Stillinger-Weber (force field) predicts that rhombohedral ordered Hg0.6Zn0.4Se in R3m, rhombohedral has a B0 of 58 GPa.
PBEsol predicts that tetragonal Mg2Ta2Ti in I4/mmm, tetragonal (remark: without LO-TO splitting) has an ω_max(Γ) of 250 cm⁻¹.